Simulation summary

When ordered HgSe₀.₄Te₀.₆ [Cm] is calculated with WC (remark: doubtful: it includes the strain energy of another functional's geometry), the heat of formation is -0.18 eV atom⁻¹.